Simulation summary

| formula | theory | remark | σ/τ (undoped, 300 K) [×10¹⁸ per Ω m s] | σ/τ (undoped, 600 K) [×10¹⁸ per Ω m s] | σ/τ (undoped, 900 K) [×10¹⁸ per Ω m s] |
|---|---|---|---|---|---|
| pyrite-type PtAs2 | r2SCAN with spin–orbit coupling | The undoped crystal's own electrons and holes change the coefficient by 10 μV/K or more up to 10¹⁹ per cm³ at 600 K and up to 10¹⁹ at 900 K, and the second set's often at heavier doping and lower temperature too. Those values hang on the gap, and on giving electrons and holes the same relaxation time. r2SCAN usually makes a gap too narrow. HSE06 gives these bands a gap of 0.64 eV | 0.0027 | 0.30 | 1.8 |